Calculations on Gd8Ga7AlO24 [P-1] with DFT-r2SCAN yield a shear modulus μ of 94 GPa and an elastic modulus (E) of 242 GPa.
Calculations on GaBF₄ [I4̄2m] with DFT-r2SCAN yield a formation enthalpy of -2.61 eV atom⁻¹.
Calculations on a Vac_O⁰ center in Li₂MnO₂ [P3̄m1] with r2SCAN+U yield a change in net spin moment caused by a single vacancy of 0.00 Bohr magnetons.
Calculations on MnPd2 [Pnma] with a learned potential, on slabs that it relaxed and DFT didn't yield a mean surface energy γ of the equilibrium morphology (slabs relaxed by ML force field, not by DFT) of 1.81 J/m2, a relative area of the predominant {hkl} family on the equilibrium crystal shape (ECS), from MLIP-optimized slabs without DFT reoptimization of 23 %, a flatness of the equilibrium crystal shape from slabs relaxed with a machine-learning potential rather than DFT of 1.001, an elongation of the Wulff polyhedron based on surface slabs relaxed by a machine-learned force field instead of DFT of 1 and a sphericity of the equilibrium crystal shape from slabs relaxed with a machine-learning potential rather than DFT of 0.96.